Simulation summary

optB88-vdW run on NbCs₂Cl₄I₂ (100) (I4/mmm), 3.9 Å slab (remark: doubtful) finished: WF = 4.3 eV
HSE06 run on Au-Ag compound AuAg₃ (C2/m), (010) facet, 4.3 Å slab (remark: doubtful) finished: WF = 4.4 eV
HSE06 run on Sc-Ru-Pt compound Sc₃Ru₂Pt (P4/mmm), (110) facet, 9.1 Å slab finished: WF = 4.0 eV
MS-B86bl run on Rh2PtIn (I4/mmm), (100) surface, 4.0 Å film finished: WF = 4.6 eV